{"compound": "MoOF4(ads) → MoF4(ads) + O(ads) on Mo(110) at a NH precoverage of 10.7 nm⁻²", "system": "simulation cell of 1.12 nm² in the surface plane", "method": "r²SCAN+rVV10//rev-vdW-DF2", "remark": "the same calculation in rev-vdW-DF2 missed its lab check on clean surfaces' barriers; the barrier may be too high, as the path starts above the reactants' lowest state; the layer rearranges into a higher form than its reference, and a lower one may exist; no saddle, and the path may rise further", "proposed-path barrier height above the adsorbed initial state [eV]": 0.90, "highest energy on the proposed pathway, relative to the vapour-phase reactant [eV]": -2.07}
{"compound": "B-Nb2O5", "system": "Pt substituting for Nb", "method": "hybrid DFT (HSE06)", "nearest-neighbour Pt–O distance, charge state -1 [Å]": 1.96, "displacement of Pt from the lattice site in charge state -1 [Å]": 0.23, "nearest-neighbour Pt–O distance, charge state -2 [Å]": 1.97, "displacement of Pt from the lattice site in charge state -2 [Å]": 0.21, "nearest-neighbour Pt–O distance, charge state -3 [Å]": 1.97, "displacement of Pt from the lattice site in charge state -3 [Å]": 0.24}
{"compound": "a-In2O3", "system": "O atom (neighbours In at 2.09 Å (which has 6 O), In at 2.09 Å (6 O), In at 2.11 Å (5 O); 3.87 Å from the defect) at an O vacancy holding one H (charge -1; as H on metal; the missing O was bonded to 3 In; nearest metals In at 1.7 Å, In at 1.9 Å, In at 2.2 Å, In at 3.3 Å and In at 3.7 Å)", "method": "LAK ΔSCF on r²SCAN geometries", "remark": "not checked against measurements; a learned potential made the glass; the structure isn't a minimum in HSE06; it may ionize in a larger cell; metals trap two of the electrons, and in HSE06 such forms are almost never as stable as charge +1; without the cell's charged background, about 0.2 eV higher per unit of positive charge", "O 1s chemical shift in binding energy, referenced to the average of all O sites in the defect-free film [eV]": -0.55}
{"compound": "AlCl2(iPr-amd) adsorbed on Al-terminated NiAl(100)", "system": "iPr-amd: N,N'-diisopropylacetamidinate", "method": "rev-vdW-DF2", "longest C-N bond length in the adsorbate [Å]": 1.55, "longest Al-Cl bond length in the adsorbate [Å]": 2.37}
{"compound": "polar orthorhombic (space group No. 29) ZrO2 with Mg on 3.12% of cation sites, compensating V_O on 1.56% and uncompensated V_O on 3.12% of O sites", "system": "fully relaxed, one Zr31MgO61 SQS, uniform switching through the tetragonal P4_2/nmc structure", "method": "DFT (LDA)", "remark": "not checked against measurements", "ferroelectric switching barrier [meV per formula unit]": 40.4, "total energy change on polarization reversal with the dopant configuration frozen [meV per formula unit]": 19.3, "Ps along c (ΔP/2) [μC/cm²]": 52.2}
{"compound": "hydroxylated m-HfO2(-111), 2.3 terminal OH nm⁻² and 2.3 bridging OH nm⁻²", "system": "ordered monolayer of the aminosilane C22H49NSi (O-H* + R-SiMe2(NMe2) → O-SiMe2R* + HNMe2, R = octadecyl), packing density 2.29 molecules/nm², 1 per supercell", "method": "rev-vdW-DF2", "remark": "this kind of calculation missed its lab check", "d_SAM (top uncoated-surface atom to top adsorbate atom, excl. H) [Å]": 11.3}
{"compound": "Hf monomer on Al(111)", "method": "RPBE", "remark": "the same calculation in r2SCAN+rVV10 missed its lab check on barriers", "minimum activation energy for surface diffusion by hopping [eV]": 0.064}
{"compound": "reaction Co(EtCp)2* → Co(cyclo[C(CHCH3)CHCHCHCH])(EtCp)* + H* on Si-terminated CoSi2(111) precovered with 8.1 H per nm²", "system": "simulation cell of 1.49 nm² in the surface plane", "method": "r²SCAN+rVV10//rev-vdW-DF2", "remark": "the same calculation in rev-vdW-DF2 missed its lab check on clean surfaces' barriers; the layer has a lower arrangement that the search missed; any barrier to entering the layer is left out", "apparent activation energy relative to the gas-phase reactant [eV]": -0.14}
{"compound": "TiC", "space_group": "Fm-3m, cubic", "system": "Os diffusing by the vacancy mechanism, C-site substitutional–vacancy pair, vacancy also on the C site", "method": "RPBE on r²SCAN geometries", "remark": "not checked against measurements; an upper bound; activation energies built on it missed their lab check", "migration barrier in all three dimensions [eV]": 1.68, "maximum saddle-point energy of the dopant-moving jumps, with the lowest dopant–vacancy pair as zero [eV]": 0.81}
{"compound": "Al3Zr", "space_group": "I4/mmm, tetragonal", "system": "ZrAl3 prototype, tI16", "method": "PBEsol on rescaled r²SCAN geometries", "remark": "not checked against measurements", "bulk Sharvin conductance per unit area in the [1-1-1] direction at room temperature [×10¹⁵ S/m²]": 0.315}
{"compound": "amorphous Ga-Zn-O with Ga:Zn = 1:2", "system": "O vacancy holding one H (charge 0; as H on metal; the missing O was bonded to 1 Ga and 3 Zn; nearest metals Ga at 2.0 Å, Zn at 2.0 Å, Zn at 2.5 Å, Zn at 2.5 Å and Zn at 2.8 Å)", "method": "hybrid DFT (HSE06)", "remark": "not checked against measurements; a learned potential made the glass", "energy with respect to the mean of the two adjacent charge states (positive means this state is never stable) [eV]": 1.29}
{"compound": "AlN(0001), with three F for every four top Al atoms, after replacing 4.0 N per nm² by 3 F each", "system": "reaction N(surface) + 3/2 F2(g) → 3 F(surface) + 1/2 N2(g), 1.00 nm² cell", "method": "RPBE//r²SCAN+rVV10", "remark": "not checked against measurements; a rebuilt layer, which a real surface needn't reach; the polar slab has an unscreened field", "coverage-averaged reaction energy, 0 → this coverage [eV]": -10.65}
{"compound": "alpha-AlF3 (01-12), 5-fold coordinated site", "system": "reaction Al* + 3 F* + 3 Hacnac(g) → Al vacancy + Al(acnac)3(g) + 3 HF(g) (acnac = 4-iminopent-2-en-2-olate) at a top Al atom (originally bonded to 5 F), lateral cell area of 1.92 nm²", "method": "RPBE//r²SCAN+rVV10", "remark": "r2SCAN+rVV10 missed its lab check on which materials etch", "total reaction energy per atom removed [eV]": 3.80}
{"compound": "the gas-phase protolysis W(CH3)5Cl + HCl → W(CH3)4Cl2 + CH4", "method": "ωB97X-D3(BJ)", "Δ‡S at 298 K and 1 bar (singlet PES, referenced to separated reactants) [J/(mol K)]": -170.5, "zero-point energy correction to the activation enthalpy from separated reactants (singlet pathway) [kJ/mol]": 8.7}
{"compound": "solid Ta(hmds)(CH2tBu)2(C3H9NSi) (CH2tBu has SMILES CC(C)(C)[CH2-], C3H9NSi has SMILES C[Si](C)(C)[N-2])", "system": "molecular crystal, space group P-1, 4 formula units per primitive cell", "method": "r²SCAN-D4//rev-vdW-DF2", "remark": "the same calculation in rev-vdW-DF2 missed its lab check on differences between like compounds", "ΔE_sub (static, no vibrations) [kJ/mol]": 113.0, "ΔH_sub(298 K) estimated as ΔE_static − 2RT [kJ/mol]": 108.1, "D4 London dispersion contribution to the sublimation energy (no vibrations) [kJ/mol]": 86.5}
{"compound": "Cl loss from SiCl2* to give SiCl* and Cl* on the Si-terminated (110) facet of Mo3Si already carrying 14.8 N adatoms per nm²", "system": "simulation cell of 1.35 nm² in the surface plane", "method": "r²SCAN+rVV10//rev-vdW-DF2", "remark": "the same calculation in rev-vdW-DF2 missed its lab check on clean surfaces' barriers; the surface itself rearranges; the layer has a lower arrangement that the search missed; may include a further rebuilding of the surface", "forward activation barrier from the adsorbed reactant [eV]": 0.80}
{"compound": "gaseous Ho2C30H54O12, the dimer of Ho(O2CtBu)3", "system": "from the crystal with space group P63/m, an ordered model of a disordered crystal", "method": "rev-vdW-DF2", "dipole moment magnitude [D]": 2.98, "lowest ω_harm [cm-1]": 9}
{"compound": "anatase TiO2", "space_group": "I41/amd, tetragonal", "system": "Se substituting for O", "method": "r²SCAN with HSE06 band edges", "remark": "the host's gap is unsure", "(2+/4+) level relative to the valence band maximum [eV]": 2.31, "(2+/4+) level's depth below the conduction band minimum [eV]": 1.32}
{"compound": "clean a-Al2O3 surface", "system": "etch step *AlBr + HBr(g) → *AlBr-Br + H (on 1 Br) (HBr splitting its H-Br bond; once the site has reacted with 1 HBr), site Al initially bonded to O (1.71 Å), O (1.79 Å), O (1.82 Å) and Br (2.27 Å), 1.11 nm² cell", "method": "HSE06-D3(BJ)//r²SCAN+rVV10", "remark": "not checked against measurements; one patch of a glass that a learned potential made; other bonds change too; the product isn't quite the equation's", "reaction energy from separated reactants to product [eV]": -0.47}
{"compound": "aqueous cleavage of the Si-Si bond of SiH2-SiH2 in the ring SiH2(SiH2)5 (a cluster model of amorphous silicon) by HF", "system": "microsolvated by 3 extra waters, 1 mol/L etchant, associative route", "method": "LC-ωPBE-D3(BJ)/SMD//B3LYP-D4", "remark": "this method missed its lab check; the change with temperature is unreliable", "common logarithm of the transition-state theory (TST) rate per bond per second in 1 molar etchant at 80 °C": -5.4}
{"compound": "amorphous In-Ga-Zn oxide (In:Ga:Zn = 1:4:1)", "system": "Ga atom (bonded to 4 O; 2.70 Å from the defect) at an O vacancy holding one H (charge -1; as H on metal; the missing O was bonded to 2 Ga and 1 Zn; nearest metals Ga at 1.3 Å, Ga at 1.7 Å, Zn at 2.1 Å, Ga at 3.0 Å and Ga at 3.5 Å)", "method": "DFT (r2SCAN)", "remark": "not checked against measurements; a learned potential made the glass; metals trap two of the electrons, and in HSE06 such forms are almost never as stable as charge +1; without the cell's charged background, about 0.2 eV higher per unit of positive charge; with the core hole its sign may differ", "Ga 1s XPS binding energy shift (initial-state approximation) referenced to the mean of all Ga sites in the defect-free film [eV]": 0.34, "initial-state Ga 1s core-level binding energy shift relative to the same atom in the defect-free structure [eV]": 0.15}
{"compound": "Nb adatom on a free-standing h-BN monolayer with a 21.8° 5-7 grain boundary with N-N bonds", "method": "rev-vdW-DF2 on r²SCAN+rVV10 geometries", "remark": "the same calculation in r2SCAN+rVV10 missed its lab check", "binding strength at the deepest site, measured from the isolated atom (positive if bound) [eV]": 3.99, "energy of the most strongly bound site measured from the adatom state on the pristine sheet [eV]": -2.96}
{"compound": "β-Si3N4(0001) with 6.0 NH2 and 6.0 NH per nm²", "system": "reaction B-N-H* + AlMe3 → B-N-AlMe2* + CH4 (next cycle's ligand exchange; following N-H* + BCl3 → N-BCl2* + HCl and then N-BCl2* + NH3 → N-BCl(NH2)* + HCl and then N-BCl(NH2)* + NH3 → N-B(NH2)2* + HCl; the grafted B is bonded to one NH of the surface), 1.50 nm² cell", "method": "r²SCAN+rVV10", "Al–N interatomic distance for the new bond in the product structure [Å]": 1.84}
{"compound": "amorphous In-Ga-Zn-O (In:Ga:Zn = 2:1:1)", "system": "mean spectrum of 8 random O atoms, defect-free, melt-quenched sample 5, broadened by 1 eV, energy scale aligned to the experimental peak of ZnO", "method": "LAK with a full core hole on r²SCAN geometries", "remark": "such values missed their lab check; a learned potential made the glass", "O K-edge onset energy (σ = 0.25 Mb) [eV]": 531.89, "O K-edge XAS centroid (528–548 eV) [eV]": 538.30, "photon energy hν of the single maximum in the O K-edge photoabsorption cross-section [eV]": 534.0}